compound  symmetry  system  functional  remark  result
(100)-oriented Pb3SnSe4 surface  I4/mmm  d_slab = 6.1 Å  DFT (r2SCAN)  -  theoretical smallest direct gap 1.472 eV
SrSnH6  R-3  -  DFT (r2SCAN)  -  median energy of the optical transitions 6.227 eV
MgCd5STe5  P3m1  neutral cadmium-site vacancy (site 2 of 5), 36-atom supercell, elemental reference states  SevenNet-0 (machine-learned potential)  -  formation energy 1.54 eV
Li2BaCd2Si2  C2/m  -  DFT (r2SCAN)  -  density of states within about 0.4 eV of the Fermi level 0.218 states/eV per atom
stannite Cu2HgSiTe4  I-42m  Pb substituting for Cu, 1 in 10  MS1  doubtful: it includes the strain energy of another functional's geometry  substitution energy 1.38 eV
SrCuO2  -  slab cut parallel to the (100) plane, about 9 Å thick, with zinc in place of the outermost copper  DFT (r2SCAN)  doubtful: the cells may be in different spin or electronic states, so their differences needn't come from the stated change  work function 2.98 eV
SrGeF6  R-3  neutral germanium-site vacancy, 32-atom supercell, elemental reference states  DFT (PBEsol)  -  formation energy 14.36 eV
NdP  Fm-3m  (001) surface, 5.8 Å film  BLYP+U  -  largest spin moment on one atom 2.867 μB